First-principles data

Calculations on monoclinic AgAuO2 (space group C2/m, #12) with r2SCAN with spin–orbit coupling yield an Eg (r2SCAN+SOC) of 0.33 eV.
With r2SCAN with spin–orbit coupling, we obtain for tetragonal K2PaTaO6 (space group P4mm, #99) an Eg (r2SCAN+SOC) of 3.27 eV.
With r2SCAN with spin–orbit coupling, we obtain for triclinic Rb2KIF6 (space group P-1, #2) an Eg (r2SCAN+SOC) of 3.63 eV.
With r2SCAN with spin–orbit coupling, we obtain for C13H18N4S (space group P-1) an Eg (r2SCAN+SOC) of 3.75 eV.
With r2SCAN with spin–orbit coupling, we obtain for orthorhombic CsNa2P (space group Pmmn, #59) an Eg (r2SCAN+SOC) of 0.80 eV.
With r2SCAN with spin–orbit coupling, we obtain for triclinic C15H16N2O3S (space group P-1, #2) an Eg (r2SCAN+SOC) of 3.00 eV.
Calculations on monoclinic C10H12N8O4 (space group C2/c, #15) with r2SCAN with spin–orbit coupling yield an Eg (r2SCAN+SOC) of 2.16 eV.
With r2SCAN with spin–orbit coupling, we obtain for orthorhombic Bi3GaS6 (space group Cmc2_1, #36) an Eg (r2SCAN+SOC) of 1.23 eV.
With r2SCAN with spin–orbit coupling, we obtain for orthorhombic LaSi2P6 (space group Cmc2_1, #36) an Eg (r2SCAN+SOC) of 1.08 eV.
With r2SCAN with spin–orbit coupling, we obtain for monoclinic Lu(NO3)(OH)2 (space group P2_1, #4) an Eg (r2SCAN+SOC) of 4.08 eV.
With r2SCAN with spin–orbit coupling, we obtain for triclinic K2AtBr5 (space group P-1, #2) an Eg (r2SCAN+SOC) of 1.34 eV.
Calculations on cubic LiVOsGe (space group F-43m, #216) with r2SCAN with spin–orbit coupling yield an Eg (r2SCAN+SOC) of 0.31 eV.
With r2SCAN with spin–orbit coupling, we obtain for AgCuHfSe3 (space group Cmcm) an Eg (r2SCAN+SOC) of 0.52 eV.
With r2SCAN with spin–orbit coupling, we obtain for trigonal KIrZnH6 (space group P312, #149) an Eg (r2SCAN+SOC) of 2.84 eV.
Calculations on orthorhombic LiB6C (space group Amm2, #38) with r2SCAN with spin–orbit coupling yield an Eg (r2SCAN+SOC) of 1.51 eV.
Calculations on orthorhombic K2HI2O6Cl (space group Pca2_1, #29) with r2SCAN with spin–orbit coupling yield an Eg (r2SCAN+SOC) of 3.46 eV.
With r2SCAN with spin–orbit coupling, we obtain for monoclinic Ag3TaO4 (space group C2/c, #15) an Eg (r2SCAN+SOC) of 1.09 eV.
With r2SCAN with spin–orbit coupling, we obtain for Rb4CdBr6 (space group R-3c) an Eg (r2SCAN+SOC) of 3.84 eV.
With r2SCAN with spin–orbit coupling, we obtain for vaterite CaCO3 (Ama2 model) an Eg (r2SCAN+SOC) of 5.26 eV.
With r2SCAN with spin–orbit coupling, we obtain for monoclinic Ba3Ge2As4 (space group C2/c, #15) an Eg (r2SCAN+SOC) of 0.87 eV.
With r2SCAN with spin–orbit coupling, we obtain for MoS2 (space group P-6m2) an Eg (r2SCAN+SOC) of 1.12 eV.
Calculations on monoclinic Rb2CdSbH (space group P2_1/m, #11) with r2SCAN with spin–orbit coupling yield an Eg (r2SCAN+SOC) of 1.72 eV.
Calculations on monoclinic CsNa2Tl3Cl6 (space group C2/m, #12) with r2SCAN with spin–orbit coupling yield an Eg (r2SCAN+SOC) of 3.38 eV.
With r2SCAN with spin–orbit coupling, we obtain for K3SeF7 (space group P4/mbm) an Eg (r2SCAN+SOC) of 4.53 eV.